DFT results

## rhombohedral Ca7MgZr8(BO3)16 (R-3, no. 148)
PBE0 results
magnetic moment: 0.00 μB/atom

## monoclinic Sb3AsTe6 (Cm, no. 8)
r2SCAN+rVV10 results
magnetic moment: 0.00 μB/atom

## L12 MnPt3
r²SCAN results
magnetic moment: 1.14 μB/atom
experiment: saturation moment per atom 1.03 μB (Cu3Au type, 77 K)

## tetragonal Sr2NiNbO6 (I4/m, no. 87)
r²SCAN results
remark: the magnetic order is undecided
magnetic moment: 0.10 μB/atom

## V4AlC3 MAX phase
OFR2 results
magnetic moment: 0.00 μB/atom

## Ti6Si2O (P-62m)
r²SCAN results
magnetic moment: 0.00 μB/atom

## tetragonal Ga4SnSb2Se (I-4, no. 82)
HSE results
magnetic moment: 0.00 μB/atom

## cubic ReCo7Pd24 (Pm-3m, no. 221)
r²SCAN results
magnetic moment: 0.73 μB/atom

## tetragonal Hg4Te3Se (P-4m2, no. 115)
r2SCAN+rVV10 results
magnetic moment: 0.00 μB/atom

## orthorhombic Cu3SiS4 (Pmn2_1, no. 31)
HSE results
magnetic moment: 0.12 μB/atom

## tetragonal Ba9In4 (I4/m, no. 87)
r2SCAN+rVV10 results
remark: the magnetic order is undecided
magnetic moment: 0.02 μB/atom

## ikunolite (Bi4S3) (R-3m)
r2SCAN+rVV10 results
magnetic moment: 0.00 μB/atom

## monoclinic GeIr2O6 (C2/m, no. 12)
r2SCAN+rVV10 results
magnetic moment: 0.00 μB/atom

## rhombohedral Y3HfN4 (R-3m, no. 166)
r²SCAN results
magnetic moment: 0.00 μB/atom

## trigonal BaPdTeO6 (P312, no. 149)
r²SCAN results
magnetic moment: 0.00 μB/atom

## Mo2Co3Si (P63/mmc)
GGA-PBEsol results
magnetic moment: 0.00 μB/atom